DFT results

GaAl2AsSb2 (space group Imm2) by PET-OMat-S (machine-learned potential) → formation energy -0.2 eV per atom
CsRbZrI6 (space group F-43m) by r²SCAN (remark: doubtful: it includes the strain energy of another functional's geometry) → formation energy -1.6 eV per atom
Cd2WC2 (space group Imm2) by MACE-MPA-0 (machine-learned potential) (remark: doubtful: it relaxed to a cell whose proportions differ from the given one's by over 8%) → formation energy 0.9 eV per atom
Cs2ScInF6 (space group Fm-3m) by PBE → formation energy -3.1 eV per atom
Hg2SeTe (space group P3m1) by PBEsol → formation energy -0.2 eV per atom
Hg2FI (space group I4mm) by rev-vdW-DF2 → formation energy -0.7 eV per atom
WHfSSe3 (space group P3m1) by LDA (remark: doubtful: it includes the strain energy of another functional's geometry) → formation energy -0.9 eV per atom
CPb9 (space group I-4) by LDA (remark: doubtful: it includes the strain energy of another functional's geometry) → formation energy 0.4 eV per atom